Computed values

crystal & system & functional & remark & result \\
\hline
ionization of [Co(C$_{2}$H$_{3}$O$_{2}$)(H$_{2}$O)$_{5}$]²⁺ in water to H⁺ and the conjugate base [Co(C$_{2}$H$_{3}$O$_{2}$)(OH)(H$_{2}$O)$_{4}$]⁺ & ligand, in any protonation state: acetate & ωB97M-V/C-PCM//B3LYP-D4 with no outer waters and a literature proton hydration energy & the same calculation in ωB97M-V/SMD missed its lab check & −log K$_{a}$ at 25 °C -8.0 \\
aqueous-phase deprotonation step [Hg(C$_{2}$O$_{4}$)(H$_{2}$O)$_{3}$] → [Hg(C$_{2}$O$_{4}$)(OH)(H$_{2}$O)]⁻ + H$_{2}$O + H⁺ & ligand, in any protonation state: oxalate & DLPNO-CCSD(T)/CBS//B3LYP-D4 plus ωB97M-V/SMD solvation with no outer waters and a literature proton hydration energy & the same calculation in ωB97M-V/SMD missed its lab check; the method's mean absolute error on like measurements is 4.4 log units & −log K$_{a}$ at 25 °C 0.0 \\
[Ta(C$_{2}$H$_{3}$O$_{2}$)$_{2}$(OH)$_{3}$](aq) + H$_{2}$O ⇌ [TaO(C$_{2}$H$_{3}$O$_{2}$)$_{2}$(OH)$_{2}$(H$_{2}$O)]⁻(aq) + H⁺(aq) & ligand, in any protonation state: acetate & DLPNO-CCSD(T)/CBS//B3LYP-D4 plus ωB97M-V/SMD solvation with no outer waters and a literature proton hydration energy & the same calculation in ωB97M-V/SMD missed its lab check; the method's mean absolute error on like measurements is 4.4 log units & −log K$_{a}$ at 25 °C 2.9 \\
formation of [As(C$_{4}$H$_{2}$O$_{6}$)(OH)$_{3}$]²⁻(aq) and H⁺(aq) from [As(C$_{4}$H$_{3}$O$_{6}$)(OH)$_{3}$]⁻(aq) & ligand, in any protonation state: L-tartrate & ωB97M-V/C-PCM//B3LYP-D4 with no outer waters and a literature proton hydration energy & the same calculation in ωB97M-V/SMD missed its lab check & −log K$_{a}$ at 25 °C 6.9 \\
the aqueous equilibrium [Ce(C6H6O7)(H2O)5]²⁺ ⇌ [Ce(C6H5O7)(H2O)5]⁺ + H⁺ & ligand, in any protonation state: citrate & PBE0-D3(BJ)/SMD//B3LYP-D4 with no outer waters and a literature proton hydration energy & the same calculation in ωB97M-V/SMD missed its lab check; the method's mean absolute error on like measurements is 4.1 log units & −log K$_{a}$ at 25 °C -0.3 \\
ionization of [Zr(C$_{3}$H$_{3}$O$_{4}$)(OH)(H$_{2}$O)$_{4}$]²⁺ in water to H⁺ and the conjugate base [Zr(C$_{3}$H$_{2}$O$_{4}$)(OH)(H$_{2}$O)$_{4}$]⁺ & ligand, in any protonation state: malonate & PBE0-D3(BJ)/SMD//B3LYP-D4 with 12 explicit outer waters & the same calculation in ωB97M-V/SMD missed its lab check; the method's mean absolute error on like measurements is 2.2 log units & −log K$_{a}$ at 25 °C -1.2 \\
H⁺ release from aqueous [Fe(C$_{5}$H$_{7}$O$_{2}$)(H$_{2}$O)$_{4}$]⁺ to form dissolved [Fe(C$_{5}$H$_{7}$O$_{2}$)(OH)(H$_{2}$O)$_{3}$] & ligand, in any protonation state: acetylacetonate & ωB97M-V/SMD//B3LYP-D4 with 12 explicit outer waters & this method missed its lab check; the method's mean absolute error on like measurements is 1.6 log units & −log K$_{a}$ at 25 °C 9.3; standard-state reaction Gibbs free energy (25 °C) 53.3 kJ mol⁻¹ \\
H⁺ release from aqueous [Cd(HSO$_{4}$)(H$_{2}$O)$_{5}$]⁺ to form dissolved [Cd(SO$_{4}$)(H$_{2}$O)$_{5}$] & ligand, in any protonation state: sulfate & r²SCAN-D4/SMD//B3LYP-D4 with no outer waters and a literature proton hydration energy & the same calculation in ωB97M-V/SMD missed its lab check; the method's mean absolute error on like measurements is 4.0 log units & −log K$_{a}$ at 25 °C -1.5 \\
loss of H⁺ from [Y(H$_{2}$PO$_{4}$)(H$_{2}$O)$_{7}$]²⁺ with uptake of H$_{2}$O, giving [Y(HPO$_{4}$)(H$_{2}$O)$_{8}$]⁺ in aqueous solution & ligand, in any protonation state: phosphate & LC-ωPBE-D3(BJ)/SMD//B3LYP-D4 with no outer waters and a literature proton hydration energy & the same calculation in ωB97M-V/SMD missed its lab check; the method's mean absolute error on like measurements is 4.1 log units & −log K$_{a}$ at 25 °C 7.8 \\
ionization of [Co(NO$_{3}$)(H$_{2}$O)$_{5}$]²⁺ in water to H⁺ and the conjugate base [Co(NO$_{3}$)(OH)(H$_{2}$O)$_{4}$]⁺ & ligand, in any protonation state: nitrate & LC-ωPBE-D3(BJ)/SMD//B3LYP-D4 with no outer waters and a literature proton hydration energy & the same calculation in ωB97M-V/SMD missed its lab check; the method's mean absolute error on like measurements is 4.1 log units; a closed shell was kept, though an open one is lower & −log K$_{a}$ at 25 °C -1.3 \\